First-principles data

| formula | symmetry | system | functional | remark | lowest stable charge state [e] |
|---|---|---|---|---|---|
| hafnon (hafnium orthosilicate) | - | N_O center | HSE | a further charge may be stable; not checked against measurements | -1 |
| alpha-trisilicon tetranitride | - | Er_Si center, 6c site, 4-fold coordinated by nitrogen, average site–N distance 1.74 Å | r²SCAN with HSE06 band edges | the carriers may be the host's own; a further charge may be stable; this method missed its lab check | -1 |
| ordered GeSe0.25S0.75 | P-1 | Mo_Ge center, ordered alloy, Wyckoff position 2i, coordinated by 3 S at an average distance of 2.44 Å | HSE | a charge may not be stable | -2 |
| rutile magnesium difluoride | - | P_Mg center | DD-RSH-CAM | - | -5 |
| InAl7N8 | Cm | Re on Al's site, an ordered alloy, on the 4b site with 4 N neighbours at a mean 1.90 Å | r²SCAN with HSE06 band edges | - | -1 |
| normal spinel magnesium aluminum oxide | - | Ag_i center | r²SCAN with HSE06 band edges | a lower state may be missing; a further charge may be stable | -1 |
| rutile GeO2 | P42/mnm | H on O's site | DD-RSH-CAM | a further charge may be stable; this method missed its lab check | 0.00 |
| 2H-MoTe2 | P63/mmc | Mg on Mo's site | r²SCAN+rVV10 with HSE06 band edges | - | -2 |